At the PBEsol (partly with r²SCAN force constants) + T-matrix and Boltzmann transport level, a gold atom occupying a gallium lattice site (Au$_{Ga}$) in wurtzite gallium(III) nitride in P6$_3$mc, no. 186 (charge -2, no free-carrier scattering, 1e20 defects/cm³, averaged over directions) (remark: the same calculation in r2SCAN missed its lab check on dopants that give free carriers; the defect's scattering is probably a little low; from a small supercell, whose images affect the defect strongly; rough, as an atom is too loosely held to be harmonic) shows a reduction in lattice thermal conductivity at 300 K of 71 % and a defect contribution to the thermal resistivity at 300 K of 11 m K/kW.

At the r²SCAN + T-matrix and Boltzmann transport level, an arsenic interstitial defect (As$_{i}$) in wurtzite aluminum nitride (neutral, 1 unpaired electron, 1e20 defects/cm³, averaged over directions) (remark: this method missed its lab check; leaves out scattering by the defect's spin or reorientation) shows a reduction in lattice thermal conductivity at 300 K of 71 % and a defect contribution to the thermal resistivity at 300 K of 7.0 m K/kW.